{"compound": "S3Zr2", "space_group": "C2/m", "system": "neutral S vacancy defect (Vac_S) (site 2 of 2), S-rich environment, 30 atoms per supercell", "method": "PET-OMat-S (machine-learned potential)", "ΔEf [eV]": 3.40}
{"compound": "Cu7Ni", "space_group": "P2/m", "system": "neutral Cu vacancy defect (Vac_Cu) (site 4 of 5), Ni-rich environment, 32 atoms per supercell", "method": "SevenNet-0 (machine-learned potential)", "ΔEf [eV]": 0.87}